Calculated properties

Crystal	Theory	Remark	CBM of BeTe relative to CuInSe$_2$ [eV]
zinc-blende BeTe (110)/tetragonal CuInSe$_2$ (110) junction	r2SCAN+rVV10 with dielectric-dependent hybrid r2SCAN band edges	this method missed its lab check	1.81